compound	symmetry	system	theory	remark	result
amorphous Al$_2$O$_3$ surface bearing 7.2 OH groups per nm²	-	reaction Mo(MeCp)(CO)2(NO) → Mo(MeCp)(CO)(NO)* + CO (Mo(MeCp)(CO)2(NO) = dicarbonyl(methylcyclopentadienyl)(nitrosyl)molybdenum), A = 1.11 nm², P = 10 Pa	transition-state theory on optB88-vdW//r2SCAN+rVV10	not checked against measurements; one patch of a glass that a learned potential made; the slab has a lower form	Arrhenius activation energy of desorption of the gaseous product (250 °C) 0.16 eV; log10 of the rate constant of desorption of the gaseous product in s⁻¹ (250 °C) 12.3
bare Cu(111)	-	ordered monolayer of the carboxylic acid C7H6O2 (R-COOH → RCOO* + ½ H2, R = phenyl), 3.64 molecules per nm², 1 per cell	rev-vdW-DF2	this kind of calculation missed its lab check; such changes were mostly too negative	change in work function on coating -1.09 eV
amorphous InGaZnO4 of low density (5.53 g/cm³)	-	O atom (bonded to 2 Ga and 1 Zn; 2.57 Å from the defect) at an O vacancy holding one H (charge +1; as H on metal; the missing O was bonded to 1 Ga and 2 Zn; nearest metals Ga at 1.7 Å, Zn at 2.0 Å, Ga at 3.0 Å, Zn at 3.1 Å and Ga at 3.7 Å)	r2SCAN	such values missed their lab check; a learned potential made the glass; the sign means little, as η is near 1	quadrupole coupling C_Q of ¹⁷O -4.33 MHz; field-gradient asymmetry η 0.97
wurtzite InN	No. 186	As at the In position (As$_{In}$), q = +2, defect density 1×10²⁰ cm⁻³, without phonon-carrier scattering, orientational average	r2SCAN + T-matrix and Boltzmann transport	this method missed its lab check on dopants that give free carriers; the defect's scattering is probably a little low	lattice thermal conductivity at 200 K 93.7 W/(m K); lattice thermal conductivity at 400 K 48.1 W/(m K); lattice thermal conductivity at 600 K 32.9 W/(m K)
ordered Sc$_{0.125}$Al$_{0.875}$N	No. 8	Si at the Sc position (Si$_{Sc}$), ordered phase of the alloy, optimal growth conditions for incorporation, chemical potentials of 0 eV (Si) and -2.13 eV (Sc) relative to their elemental references	r2SCAN with HSE06 band edges + a polaron self-interaction correction	the host itself is unstable; the chemical potentials are unsure; not checked against measurements	formation energy with Fermi level at valence band top (charge 0) 0.17 eV
bare Ru(0001)	-	reaction MoO2Cl2 → MoO2Cl* + Cl* at a full inhibitor layer of butylphosphonic acid (bound by BuPO3H2 → PC4H10O3* + ½ H2; 5.7 per nm²), less one molecule per cell,, 1.57 nm² cell, gas at 10 Pa	transition-state theory on optB88-vdW//r2SCAN+rVV10	not checked against measurements; from a constrained structure, not a true saddle; the reference layer relaxed to a lower form; with estimated vibrations	Arrhenius activation energy of the reaction from the adsorbed state (400 °C) 0.31 eV; log10 of the rate constant of the reaction from the adsorbed state in s⁻¹ (400 °C) 10.9; log10 of the reverse rate constant in s⁻¹ (400 °C) 13.1; log10 of the forward rate per site in s⁻¹, ignoring the reverse reaction (400 °C) 4.2
amorphous Si$_3$N$_4$ surface with 4.3 NH$_2$ nm⁻² and 4.3 NH nm⁻²	-	reaction N-H* + HfCl4 → N-HfCl3* + HCl at a full inhibitor layer of benzenethiol (bound by PhSH + NH2* → C6H5S* + NH3; 3.4 per nm²), surface cell area 1.16 nm²	rev-vdW-DF2//r2SCAN+rVV10	not checked against measurements; its edge-sharing tetrahedra may be unusually reactive; one patch of a glass that a learned potential made; the slab has a lower form	transition-state energy (relative to the separated reactants) 1.37 eV; activation barrier (from the adsorbed state) 1.77 eV; shift of the transition-state energy by the inhibitor (inhibited less uninhibited surface, each at its best site) 2.44 eV; reaction energy (from the separated reactants to the adsorbed products) 1.36 eV; reaction energy (from the separated reactants to the separated products) 1.58 eV
the reaction Ru(acac)(CO)2* → Ru(CO)2* + acac* on Al-terminated RuAl(100)	-	acac: acetylacetonate	harmonic transition-state theory on rev-vdW-DF2	this method missed its lab check on barriers; an earlier saddle may be higher	log10 of the forward rate constant in s⁻¹ (200 °C) 10.9; log10 of the forward rate constant in s⁻¹ (300 °C) 11.5; log10 of the forward rate constant in s⁻¹ (400 °C) 11.8; log10 of the backward rate constant in s⁻¹ (300 °C, per site at unit coverages) 9.3
random zinc-blende Ga0.5Al0.5P alloy	-	-	r2SCAN	-	mean Bader charge of Ga 0.93 e; mean Bader charge of Al 2.21 e; mean Bader charge of P -1.57 e
Ni$_5$Ga$_3$Sn$_2$	No. 63	relaxed using the r2SCAN functional, a the shortest axis and b the longest	r2SCAN with spin–orbit coupling	-	mean Fermi velocity 5.64 ×10⁵ m/s
gaseous TiCl2(OMe)2⁺	-	doublet, cation of: dichlorodimethoxotitanium	ωB97X-D3(BJ)	-	lowest Hirshfeld spin population on one methoxo ligand 0.04; highest Hirshfeld spin population on one methoxo ligand 0.95
GeSe$_2$ in the amorphous state	-	reaction Se-Se + HF → Se-F + H-Se of one molecule with one Se-Se bond, at one 2.36 Å bond picked as typical, with the attacked Se bonded to 1 Se and 1 Ge, and the leaving Se to 1 Ge and 1 Se at an angle of 98° to the bond	r2SCAN on r2SCAN+rVV10 geometries	not checked against measurements; a learned potential made the glass	energy of the molecule beside the bond before it reacts (relative to the free gas and the empty glass) -0.26 eV